formula  symmetry  theory  result
Cl6CsIn2V  P21/c  r2SCAN+U+rVV10  Cs 5p orbital occupancy per atom 6.0; DOS-weighted average of E − E_VBM over occupied Cs 5p states -8.23 eV; In 5s orbital occupancy per atom 1.8; DOS-weighted average of E − E_VBM over occupied In 5s states -2.69 eV; In 5p orbital occupancy per atom 0.9; V 3d orbital occupancy per atom 3.4
B2KO6U  R-3  r2SCAN+U  B 2p orbital occupancy per atom 1.0; DOS-weighted average of E − E_VBM over occupied B 2p states -4.75 eV; O 2p orbital occupancy per atom 4.8; DOS-weighted average of E − E_VBM over occupied O 2p states -3.17 eV
AuGd2Rh  Amm2  DFT-r2SCAN  Gd 5d orbital occupancy per atom 2.1; centroid of the occupied Gd 5d PDOS (EF = 0) -2.37 eV; Gd 4f orbital occupancy per atom 7.0; centroid of the occupied Gd 4f PDOS (EF = 0) -5.37 eV; Rh 4d orbital occupancy per atom 8.5; centroid of the occupied Rh 4d PDOS (EF = 0) -2.16 eV
URhSb  F-43m  DFT-r2SCAN  Sb 5s orbital occupancy per atom 1.4; centroid of the occupied Sb 5s PDOS (EF = 0) -9.84 eV; Sb 5p orbital occupancy per atom 3.3; centroid of the occupied Sb 5p PDOS (EF = 0) -3.15 eV
CsF6Rb2Ru  Pmmn  DFT-r2SCAN  F 2p orbital occupancy per atom 5.7; DOS-weighted average of E − E_VBM over occupied F 2p states -5.13 eV
Ge2NiO6Zn  P21/c  r2SCAN+U  Zn 3d orbital occupancy per atom 9.9; DOS-weighted average of E − E_VBM over occupied Zn 3d states -4.34 eV; Ni 3d orbital occupancy per atom 8.2; DOS-weighted average of E − E_VBM over occupied Ni 3d states -2.23 eV; Ge 4s orbital occupancy per atom 0.5; DOS-weighted average of E − E_VBM over occupied Ge 4s states -7.85 eV
C4H32N2O20P4Zn  P-1  r2SCAN+rVV10  N 2p orbital occupancy per atom 3.9; DOS-weighted average of E − E_VBM over occupied N 2p states -6.68 eV; H 1s orbital occupancy per atom 0.4; DOS-weighted average of E − E_VBM over occupied H 1s states -6.11 eV; Zn 3d orbital occupancy per atom 10; DOS-weighted average of E − E_VBM over occupied Zn 3d states -3.16 eV
In2Mg5Sr  Immm  DFT-r2SCAN  In 5s orbital occupancy per atom 1.7; centroid of the occupied In 5s PDOS (EF = 0) -5.70 eV; In 5p orbital occupancy per atom 3.8; centroid of the occupied In 5p PDOS (EF = 0) -1.90 eV